When ScInN$_{2}$ (space group R-3m) (+3% (11-20) biaxial strain) is calculated with PET-OMat-S (machine-learned potential) (remark: without LO-TO splitting), the highest Γ-point phonon frequency is 529 cm^-1.

We ran DFT-PBEsol on BaSi (space group Cmcm) (at a pressure of 0.5 GPa) (remark: without LO-TO splitting) and found that its highest Γ-point phonon frequency is 350 cm^-1.

When BaSb2O6 (space group P-31m) is calculated with PW91 (remark: without LO-TO splitting), the highest Γ-point phonon frequency is 614 cm^-1.

When InGaAs2 (space group P3m1) (-0.75% biaxial strain in the (11-20) plane) is calculated with DFT-PBEsol (remark: without LO-TO splitting), the highest Γ-point phonon frequency is 253 cm^-1.

We ran DFT-PBE on In$_{4}$S$_{3}$Se$_{3}$ (space group R32) (biaxially strained by -3.6% in the (10-10) plane, cell otherwise fixed) (remark: without LO-TO splitting) and found that its highest Γ-point phonon frequency is 310 cm^-1.

When LaIrSi$_{3}$ (space group I4mm) (biaxially strained by -3% in the (001) plane, cell otherwise fixed) is calculated with DFT (r2SCAN) (remark: without LO-TO splitting), the highest Γ-point phonon frequency is 411 cm^-1.

We ran DFT-PBE on hexagonal close-packed Ti (remark: without LO-TO splitting) and found that its highest Γ-point phonon frequency is 181 cm^-1.

When Sn3ZnO4 (space group Pm-3m) is calculated with SevenNet-l3i5 (machine-learned potential) (remark: without LO-TO splitting), the highest Γ-point phonon frequency is 148 cm^-1.

When an ultrathin sheet of ZrS$_{2}$ (+1.5% uniaxial strain along the shortest lattice vector) is calculated with PET-MAD-S 1.6 (machine-learned potential) (remark: without LO-TO splitting), the highest Γ-point phonon frequency is 333 cm^-1.

When an ultrathin sheet of NiSe is calculated with DFT-PBEsol (remark: without LO-TO splitting), the highest Γ-point phonon frequency is 278 cm^-1.

We ran GFN1-xTB (tight binding) on zinc-blende SiSn (+2% [111] uniaxial strain, lateral dimensions fixed) (remark: without LO-TO splitting) and found that its highest Γ-point phonon frequency is 352 cm^-1.

When CdCrS2 (space group R3m) is calculated with PET-OMat-S (machine-learned potential) (remark: without LO-TO splitting), the highest Γ-point phonon frequency is 286 cm^-1.

When HfC (space group Fm-3m) (using the TaC cell parameters) is calculated with MACE-MPA-0 (machine-learned potential) (remark: without LO-TO splitting), the highest Γ-point phonon frequency is 497 cm^-1.

We ran DFT-PBEsol on W$_{2}$MoSi$_{6}$ (space group C2/m) (biaxially strained by +1% in the (010) plane, cell otherwise fixed) (remark: without LO-TO splitting) and found that its highest Γ-point phonon frequency is 428 cm^-1.

We ran DFT-PBEsol on SnGeO$_{4}$ (space group Cmmm) (-1% (001) biaxial strain) (remark: without LO-TO splitting) and found that its highest Γ-point phonon frequency is 792 cm^-1.

When TaRhCo2 (space group P4/mmm) (+0.75% biaxial strain in the (100) plane) is calculated with PET-OMat-S (machine-learned potential) (remark: without LO-TO splitting), the highest Γ-point phonon frequency is 241 cm^-1.